Simulation summary

trigonal Mg3Hg2ZnTe6 [P3m1, No. 156] / GGA-PBEsol (remark: doubtful: the gap is so narrow that the bands may be inverted) / electron effective mass m*: 0.04 mₑ
rhombohedral PbB2GeO6 [R-3, No. 148] / r²SCAN / electron effective mass m*: 0.58 mₑ
tetragonal Rb2SrMgBi2 [P-4m2, No. 115] / r²SCAN / electron effective mass m*: 0.12 mₑ
orthorhombic YGaO3 [Pcca, No. 54] / r2SCAN+D3(BJ)-ATM / electron effective mass m*: 0.39 mₑ